First-principles data

When the reaction MoCl5 → MoCl4* + Cl* at a full inhibitor layer of acetylacetone (enol) (bound by Hacac → C5H7O2* + ½ H2; 2.7 per nm²), less one molecule per cell, on Co (0001), bare (simulation cell cross-section 1.47 nm²) is calculated with r2SCAN+rVV10, the Bader partial charge on the reacting Co atom in the transition-state structure is 0.15 e, the Bader partial charge on the reacting Mo atom in the transition-state structure is 1.35 e and the Bader partial charge on the reacting Cl atom in the transition-state structure is -0.60 e.
We ran r2SCAN+rVV10 on the reaction MoCl5 → MoCl4* + Cl* at a full inhibitor layer of acetylacetone (enol) (bound by Hacac + OH* → C5H7O2* + H2O; 2.8 per nm²), less one molecule per cell, on native oxide of Co metal (wurtzite CoO(0001) model, 5.7 bridging OH groups per nm²) (simulation cell cross-section 1.40 nm²) and found that its Bader partial charge on the reacting Co atom in the transition-state structure is 1.30 e, its Bader partial charge on the reacting O atom in the transition-state structure is -0.81 e, its Bader partial charge on the reacting Mo atom in the transition-state structure is 2.21 e and its Bader partial charge on the reacting Cl atom in the transition-state structure is -0.67 e.